{"formula": "tetragonal Cd3Ag", "sg": "I4/mmm, No. 139", "expt.": "Cd3Ag (P63/mmc): formation enthalpy = -20.6 kJ/mol (298 K)", "xc": "DFT (r2SCAN)", "ΔHf [eV atom⁻¹]": -0.01}
{"formula": "SnGe7B24", "sg": "Cm", "case": "(100) surface", "xc": "DFT (r2SCAN)", "remark": "may be polar", "surface energy γ [J m-2]": 1.75}
{"formula": "rhombohedral Sn2Na2Rb2Sb2BrCl", "sg": "R3m, No. 160", "xc": "r2SCAN's bands fitted to HSE06's (with spin-orbit coupling)", "Eg used (HSE06+SOC) [eV]": 0.94}
{"formula": "AgUS3", "sg": "R3c", "xc": "r2SCAN with independent particles and HSE06's gap, at long wavelengths", "zero-frequency birefringence at the independent-particle level": 0.200, "static refractive index in the independent-particle approximation": 3.33}